Calculated properties

| crystal | symmetry | theory | result |
|---|---|---|---|
| Ir2RhTi3 | No. 123 | r²SCAN | dNN(Ti–Rh) 2.69 Å; dNN(Ti–Ir) 2.70 Å |
| SrLaNi4 | F-43m | r²SCAN | closest Ni–Ni contact distance 2.58 Å; dNN(La–Ni) 3.03 Å; dNN(Sr–Ni) 3.03 Å |
| SnLa7 | No. 225 | r²SCAN | closest La–La contact distance 3.63 Å; dNN(La–Sn) 3.63 Å |
| TiBrCl | No. 31 | r2SCAN+U+rVV10 | dNN(Ti–Cl) 2.56 Å; dNN(Ti–Br) 2.70 Å |